At the RPBE//rev-vdW-DF2 level, the elementary step SiBr$_3$N(CH$_3$)$_2$* → N(CH$_3$)$_2$* + SiBr$_3$* over the Si termination of hexagonal MoSi$_2$(10$\bar{1}$1) (remark: not checked against measurements; the surface itself rearranges) shows an energy of reaction with all species adsorbed separately of -0.09 eV.
According to r²SCAN+rVV10, wurtzite GaN with Y on 4.17% of the cation sites (stress-free, one quasi-random Ga46Y2N48 cell) has a mean Z* of Ga normal to the c axis of 2.64 e, an average Born effective charge of Ga, ∥ c of 2.77 e, a mean Z* of Y normal to the c axis of 3.22 e, an average Born effective charge of Y, ∥ c of 3.46 e, a mean Z* of N normal to the c axis of -2.67 e and an average Born effective charge of N, ∥ c of -2.80 e.
According to transition-state theory on rev-vdW-DF2//r²SCAN+rVV10, the reaction [C2H3O2]* + Ru(cymene)(chd) → [C2H3O2]Ru(cymene)* + chd (Ru(cymene)(chd) = (1,3-cyclohexadiene)(p-cymene)ruthenium) at a full inhibitor layer of acetic acid (bound by AcOH → C2H3O2* + ½ H2; 7.6 per nm²), less one molecule per cell, on clean Ru(0001) (1.57 nm² supercell, gas pressure 10 Pa) (remark: not checked against measurements; a spectator ligand has slipped on or left its metal; an unconfirmed saddle; with estimated vibrations) has a base-10 logarithm of the per-site net rate in s⁻¹ at 150 °C, assuming no competing reactions of -30.9, a base-10 logarithm of the per-site net rate in s⁻¹ at 250 °C, assuming no competing reactions of -25.0 and a base-10 logarithm of the per-site net rate in s⁻¹ at 350 °C, assuming no competing reactions of -21.1.
According to B2GP-PLYP-D3(BJ)//ωB97X-D3(BJ), gaseous Fe(CO)3(NCMe) (name: (acetonitrile)tricarbonyliron) (remark: not checked against measurements; spin-contaminated) has an ionization energy without geometry relaxation of 6.63 eV, an adiabatic EA of 0.63 eV and a vertical detachment energy of the anion of 0.74 eV.
At the transition-state theory on optB88-vdW//r²SCAN+rVV10 level, the reaction Ru(EtCp)2 → Ru(EtCp)* + EtCp* (Ru(EtCp)2 = bis(ethylcyclopentadienyl)ruthenium) at a full inhibitor layer of butanethiol (bound by BuSH → C4H9S* + ½ H2; 5.9 per nm²), less one molecule per cell, on bare Mo(110) (1.54 nm² cell, gas at 10 Pa) (remark: not checked against measurements; from a constrained structure, not a true saddle; the inhibitors move aside, over an unknown barrier; the top may be a constrained point on the way into the layer; with estimated vibrations) shows a log10 of the surface reaction rate constant relative to the adsorbed state, k in s⁻¹, T = 250 °C of -18.2.
According to PBE0-D3(BJ)//ωB97X-D3(BJ), the reaction TiFCl$_3$(g) + e⁻ → TiFCl$_2$(g) + Cl⁻(g) (remark: not checked against measurements) has an E$_{th}$ (thermochemical, 0 K) of 0.31 eV.
At the transition-state theory on optB88-vdW//r²SCAN+rVV10 level, the reaction EtOH → OEt* + H* (by O-H scission, opening one of the surface's Si-Si bonds; EtOH = ethanol) on dimerized Si(100)-(2×1) surface saturated with one H atom per dimer atom (1.18 nm² supercell, gas pressure 10 Pa) (remark: r2SCAN+rVV10 missed its lab check on sticking probabilities) shows a base-10 logarithm of the per-site net rate in s⁻¹ at 150 °C, assuming no competing reactions of -8.4, a base-10 logarithm of the per-site net rate in s⁻¹ at 250 °C, assuming no competing reactions of -6.7, a base-10 logarithm of the per-site net rate in s⁻¹ at 350 °C, assuming no competing reactions of -5.6 and a base-10 logarithm of the per-site net rate in s⁻¹ at 450 °C, assuming no competing reactions of -4.9.
At the PBEsol level, polar orthorhombic ZrO$_2$ with both Si substitution (3.12% of cation sites) and uncompensated O-site vacancies (3.12% of O sites) (σ = 0, Zr$_{31}$SiO$_{62}$ SQS (one configuration), monodomain, direction 1 = longest axis, direction 3 = +P defined from the fluorite structure) (remark: not checked against measurements) shows an elastic tensor component C$_{11}$ of 345 GPa, an elastic tensor component C$_{22}$ of 362 GPa, an elastic tensor component C$_{33}$ of 331 GPa, an elastic tensor component C$_{23}$ of 125 GPa, an elastic tensor component C$_{13}$ of 111 GPa and an elastic tensor component C$_{12}$ of 145 GPa.
According to PBEsol ΔSCF on r²SCAN+rVV10 geometries, an O atom (bonded to C and Si) of intact adsorbed Si(nPr)(OMe)3 on dried amorphous SiO$_2$ surface with strained, exposed Si and a free OH density of 1.4 nm⁻² (areal coverage of 0.69 per square nanometer) (remark: not checked against measurements; one small patch, and a learned potential made the glass; the surface is metastable, as it has a lower form) has a core-level O 1s binding-energy shift (relative to O bonded to C and Si in gaseous Si(nPr)(OMe)3) of 0.64 eV.
According to B2GP-PLYP-D3(BJ)//ωB97X-D3(BJ), the gas-phase reaction e + NbF$_5$ → NbF$_4$ + F⁺ + 2e (remark: not checked against measurements) has an E$_{th}$ (thermochemical, 0 K) of 22.67 eV.
According to optB86b-vdW on r²SCAN geometries, Sn solute in titanium disilicide in Fddd (rich conditions defined by equilibrium with the elemental solids or by vacancy formation energies falling to zero, other intermetallic or compound phases disregarded) (remark: not checked against measurements) has an equilibrium interstitial diffusion activation energy Q in the Ti-rich limit, measured from its lowest-energy site of 4.68 eV and an equilibrium interstitial diffusion activation energy Q in the Si-rich limit, measured from its lowest-energy site of 3.85 eV.
According to r²SCAN ΔSCF, C on the Si site paired with an interstitial O atom in 4H-carborundum (4H polytype, charge 0, on the Si site with 4 C at 1.88 to 1.89 Å and the C site with 4 Si at 1.88 to 1.90 Å, atom: O with 1 C at 1.42 Å and 2 Si at 1.61 to 1.96 Å, part of the defect) (remark: such values missed their lab check) has an O 1s core-level binding energy shift relative to substitutional O on the C site in charge state +2 of -2.07 eV, an initial-state component of the O 1s XPS chemical shift, referenced to oxygen substituting for carbon in the +2 charge state of -2.90 eV and a final-state contribution to the O 1s core-level shift relative to O on the C site in charge state +2 of 0.83 eV.
At the HSE06-D3(BJ)//r²SCAN+rVV10 level, the etch step (*N)SiF3 + H(g) → *NH + SiF3(g) (H• breaking the last Si-N back bond, from the N side; once the site has reacted with 2 HF) on non-crystalline Si$_3$N$_4$ with areal densities of 4.3 fluorine atoms/nm² and 4.3 NH groups/nm² (at a site with one Si that starts bonded to F at 1.57, F at 1.58, F at 1.58 and N at 1.67 Å, whose 1.67 Å bond breaks, 1.16 nm² cell) (remark: this method missed its lab check on barriers; a lower path may exist; its edge-sharing tetrahedra may be unusually reactive; one patch of a glass that a learned potential made; one site of one small amorphous model; semilocal DFT tends to lower or remove radicals' barriers; the surface is metastable, as it has a lower form) shows a barrier height ΔE‡ above the adsorbed pre-reaction complex of 1.30 eV, a ΔE‡ measured from the separated reactants of 1.24 eV, a reverse barrier from the adsorbed products of 1.40 eV and an overall E$_a$ (max. rise from any state to a later one, incl. desorption) of 1.30 eV.
According to HSE06, Fe incorporated on the Al sublattice in magnesium aluminium oxide spinel in Fd$\bar{3}$m has a nearest-neighbour Fe–O distance, charge state -1 of 2.07 angstrom and a Fe off-site displacement, q = -1 of 0.00 angstrom.
At the HISS level, an As dangling bond (backed by three Ga) with added H near the interface of HfO2 on GaAs(110) (0.9 Å below interface 1 on the GaAs side, top HfO$_2$/GaAs(110) interface) (remark: one site in one model; a lower structure may be missing; not checked against measurements) shows a reaction energy ΔE of passivation by atom exchange with H$_2$ molecules, for a Fermi level in the middle of the GaAs band gap (ΔE < 0 if exothermic) of 0.48 eV.
According to HSE06, interstitial B in monoclinic HfO2 in P21/c (net spin 0 μB at charge +3 and 1 μB at charge +2, in a metastable form at charge +3) (remark: one charge is never the lowest (negative U); the host also self-traps holes; from an extrapolated curve; such barriers missed their lab check, and real ones can be far lower) has a Marcus barrier height for hole trapping at the defect with charge +2 of 0.73 eV.
At the ωB97M-V//ωB97X-D3(BJ) level, the gas-phase ligand exchange Co(CH2CHCH2)(CO)3 + Al(CH3)2Cl → CoCl(CO)3 + Al(CH2CHCH2)(CH3)2 (remark: not checked against measurements; DFT didn't confirm the whole path) shows a TS enthalpy at 298 K relative to separated reactants (singlet pathway, step 1 of 2) of 56.8 kJ mol⁻¹.
According to PBEsol + Landauer transport, substitutional Si on Ru sites at the Σ3 (112)[1$\bar{1}$0] STGB in CsCl-structured RuAl (boundary loaded with 2.29 solute atoms per nm²) (remark: the same calculation in r2SCAN missed its lab check on pure metals' clean boundaries; may not be converged) has a Δγ$_{GB}$ (specific resistance change from the clean GB) of 0.549 fΩ m², a specific resistance of 1.17 fΩ m², a 1 − T̄ (T̄ = mean electron transmission probability) of 61.6 % and a ballistic Landauer conductance per unit area of 0.5255 ×10¹⁵ S/m².
At the B3LYP-D4/C-PCM with no outer waters level, aqueous [Y(C2H5O7P2)(OH)(H2O)6]⁻ (dodecahedral, singlet, ligand bound by 1 phosphoryl O, protonated at alcohol O and phosphoryl O; ligand, in any protonation state: 1-hydroxyethane-1,1-diphosphonate) shows a largest harmonic vibrational wave number ν̃ of 3843 1/cm.
At the HSE06 (relaxed in HSE06) level, a substitutional chlorine impurity (Cl_O) in amorphous In-Ga-Zn-O of composition In:Ga:Zn = 2:1:2 (mean over sites, Fermi level at the conduction band minimum, against ½Cl$_2$ and ½O$_2$) (remark: a learned potential made the glass; not checked against measurements; some of its traps are shallow in r2SCAN, and may ionise in a larger cell) shows a formation energy in charge state -1 of 3.54 eV.
According to HSE06 ΔSCF on r²SCAN+rVV10 geometries, a C atom (in C3H9Si; bonded to 3 H and Si, and to La of the surface) of the adsorbed product of the step SiMe3(NMe2) → SiMe3* + NMe2* on La$_2$O$_3$(0001) (hexagonal phase, clean surface) (areal coverage of 0.83 per square nanometer) (remark: its lab check passed, but had no case like this; the product may have lower forms; a little less sure, as it converged slowly) has an E$_B$(C 1s) (adsorbate-free surface E$_{vac}$ = 0, calibrated to one experimental line) of 288.94 eV.
According to PBEsol on r²SCAN geometries, Co substituting for Al at the (110) antiphase boundary in nickel monoaluminide in Pm$\bar{3}$m (R = 1/2[1$\bar{1}$1], after in-plane sliding away from the ideal structure) (remark: not checked against measurements) has an E$_{seg}$ at the site nearest the fault plane, negative for binding of -0.213 eV.
At the PBE0-D3(BJ)/SMD//B3LYP-D4 level, the aqueous cleavage of the Ge-Si bond of GeH(GeH3)(SiH3)-SiH3 (a cluster model of SiGe) by HF (3 further explicit waters, etchant at 1 mol/L, direct path with no adduct) (remark: this method missed its lab check; the change with temperature is unreliable; ωB97M-V's barriers for Ge and SiGe are far above those from measured etch rates) shows a log10(k$_{Eyring}$/s⁻¹) per bond at 80 °C with 1 mol/L etchant of -14.9.
At the r²SCAN+rVV10 level, wurtzite-type Al$_{0.75}$Sc$_{0.25}$N with yttrium substituted on 8.33% of the cation sites ((0001) film, -2% biaxial strain, Al$_{32}$Sc$_{12}$Y$_4$N$_{48}$ SQS cell, homogeneous polarization switching via the h-BN-like structure) shows a P$_{sp}$ (half the switching charge along c) of 121.1 μC/cm², an average anion displacement during polarization switching, measured against the cations of 1.186 angstrom and an effective charge of an anion over its travel of -2.94 e.
According to HSE06 on r²SCAN+rVV10 geometries, the perovskite phase of SrTiO$_3$ ((110)-oriented film under +3% biaxial strain, space group Cc) (remark: not checked against measurements) has a theoretical band gap of 3.75 eV.
According to ωB97M-V//ωB97X-D3(BJ), gaseous SiCl2(NMe2)2 (name: dichlorobis(dimethylamino)silane) (remark: the ion is at best metastable) has a Si(3p) character of the attached electron's orbital at the anion's equilibrium geometry of 32 %, a Cl(3p) character of the attached electron's orbital at the anion's equilibrium geometry of 27 %, a Si(3s) character of the attached electron's orbital at the anion's equilibrium geometry of 23 %, a N(2p) character of the attached electron's orbital at the anion's equilibrium geometry of 8 % and a r$_{rms}$ of the extra electron's orbital in the relaxed anion of 2.1 angstrom.
At the r2SCAN level, magnesium monoxide in Fm$\bar{3}$m (under [111] uniaxial tensile stress) shows a true stress at 15% tensile strain of 48.1 GPa.
At the ωB97M-V//r²SCAN+rVV10 level, gaseous InBr3 (remark: only r2SCAN+rVV10 has a lab check's verdict) shows a ΔE$_{dim}$ per dimer, negative when the dimer is bound of -1.19 eV.
According to HSE06, free-standing 1T-SnS$_2$ ML with OH in place of one S atom has an equilibrium charge state at midgap of 1 e, a stable charge state, max. of 1 e and a q$_{min}$ (stable charge states) of 0.00 e.
According to B2GP-PLYP-D3(BJ)//ωB97X-D3(BJ), TaI$_2$⁺ formation from gas-phase TaI$_3$ (e⁻ + TaI$_3$ → TaI$_2$⁺ + I + 2e⁻) (remark: not checked against measurements; includes a large, rough spin-orbit shift; a ground state's spin is unsure) has an E$_{th}$ (thermochemical, 0 K) of 10.70 eV.
According to r²SCAN+rVV10, layered hexagonal ZnO, held flat (epitaxially strained to the (0001) plane of the wurtzite phase at +3% biaxial strain) has a cell volume per cation of 22.05 Å³, a unit-cell c/a ratio of 1.389 and a σ$_∥$ (mean in-plane stress, tensile positive) of -8.1 GPa.
According to PBE0-D3(BJ)//ωB97X-D3(BJ), the gas-phase dissociative ionization e⁻ + Hf(iPr)Cl3 → Hf(iPr)Cl2⁺ (rearranged) + Cl + 2 e⁻ (remark: not checked against measurements) has an E$_{th}$ (thermochemical, 0 K) of 11.95 eV.